{"formula": "gaseous MgCl(NH2)", "case": "name: amidochloromagnesium", "xc": "G0W0@ωB97X-D3(BJ)//ωB97X-D3(BJ)", "BE of occupied level 1 (levels counted from the highest, degeneracies grouped) [eV]": 9.3}
{"formula": "gaseous Ni(MeCp)(allyl)", "case": "name: (allyl)(methylcyclopentadienyl)nickel", "xc": "G0W0@ωB97X-D3(BJ)//ωB97X-D3(BJ)", "remark": "not checked against measurements", "BE of occupied level 1 (levels counted from the highest, degeneracies grouped) [eV]": 6.9, "BE of occupied level 2 (levels counted from the highest, degeneracies grouped) [eV]": 7.8, "BE of occupied level 3 (levels counted from the highest, degeneracies grouped) [eV]": 8.1, "BE of occupied level 4 (levels counted from the highest, degeneracies grouped) [eV]": 8.3, "BE of occupied level 5 (levels counted from the highest, degeneracies grouped) [eV]": 9.1, "BE of occupied level 6 (levels counted from the highest, degeneracies grouped) [eV]": 9.4}
{"formula": "gaseous InI2", "case": "name: indium diiodide", "xc": "G0W0@ωB97X-D3(BJ)//ωB97X-D3(BJ)", "remark": "not checked against measurements", "BE of occupied level 1 (levels counted from the highest, degeneracies grouped) [eV]": 8.3, "BE of occupied level 2 (levels counted from the highest, degeneracies grouped) [eV]": 9.7, "BE of occupied level 3 (levels counted from the highest, degeneracies grouped) [eV]": 9.9, "BE of occupied level 4 (levels counted from the highest, degeneracies grouped) [eV]": 10.1, "BE of occupied level 5 (levels counted from the highest, degeneracies grouped) [eV]": 10.3, "BE of occupied level 6 (levels counted from the highest, degeneracies grouped) [eV]": 10.5}
{"formula": "gaseous Mg(OH)(OiPr)", "case": "name: hydroxo(isopropoxo)magnesium", "xc": "G0W0@ωB97X-D3(BJ)//ωB97X-D3(BJ)", "BE of occupied level 1 (levels counted from the highest, degeneracies grouped) [eV]": 9.7}
{"formula": "gaseous TiCl2(NH2)2", "case": "name: diamidodichlorotitanium", "xc": "G0W0@ωB97X-D3(BJ)//ωB97X-D3(BJ)", "remark": "not checked against measurements", "BE of occupied level 1 (levels counted from the highest, degeneracies grouped) [eV]": 10.2, "BE of occupied level 2 (levels counted from the highest, degeneracies grouped) [eV]": 10.7, "BE of occupied level 3 (levels counted from the highest, degeneracies grouped) [eV]": 11.4, "BE of occupied level 4 (levels counted from the highest, degeneracies grouped) [eV]": 11.8, "BE of occupied level 5 (levels counted from the highest, degeneracies grouped) [eV]": 11.9, "BE of occupied level 6 (levels counted from the highest, degeneracies grouped) [eV]": 12.1}
{"formula": "gaseous Sc(tBu)Cl2", "case": "name: (tert-butyl)dichloroscandium", "xc": "G0W0@ωB97X-D3(BJ)//ωB97X-D3(BJ)", "remark": "not checked against measurements", "BE of occupied level 1 (levels counted from the highest, degeneracies grouped) [eV]": 8.6, "BE of occupied level 2 (levels counted from the highest, degeneracies grouped) [eV]": 11.4, "BE of occupied level 3 (levels counted from the highest, degeneracies grouped) [eV]": 11.6, "BE of occupied level 4 (levels counted from the highest, degeneracies grouped) [eV]": 12.0, "BE of occupied level 5 (levels counted from the highest, degeneracies grouped) [eV]": 12.4, "BE of occupied level 6 (levels counted from the highest, degeneracies grouped) [eV]": 12.5}
{"formula": "gaseous SiH(OH)3", "case": "name: trihydroxysilane", "xc": "G0W0@ωB97X-D3(BJ)//ωB97X-D3(BJ)", "BE of occupied level 1 (levels counted from the highest, degeneracies grouped) [eV]": 12.2, "BE of occupied level 2 (levels counted from the highest, degeneracies grouped) [eV]": 12.3, "BE of occupied level 3 (levels counted from the highest, degeneracies grouped) [eV]": 12.9, "BE of occupied level 4 (levels counted from the highest, degeneracies grouped) [eV]": 13.4, "BE of occupied level 5 (levels counted from the highest, degeneracies grouped) [eV]": 13.8, "BE of occupied level 6 (levels counted from the highest, degeneracies grouped) [eV]": 14.5}
{"formula": "gaseous IrMe(CO)2", "case": "name: dicarbonyl(methyl)iridium", "xc": "G0W0@ωB97X-D3(BJ)//ωB97X-D3(BJ)", "remark": "not checked against measurements", "BE of occupied level 1 (levels counted from the highest, degeneracies grouped) [eV]": 8.5, "BE of occupied level 2 (levels counted from the highest, degeneracies grouped) [eV]": 9.2, "BE of occupied level 3 (levels counted from the highest, degeneracies grouped) [eV]": 9.9, "BE of occupied level 4 (levels counted from the highest, degeneracies grouped) [eV]": 10.2, "BE of occupied level 5 (levels counted from the highest, degeneracies grouped) [eV]": 10.6, "BE of occupied level 6 (levels counted from the highest, degeneracies grouped) [eV]": 13.9}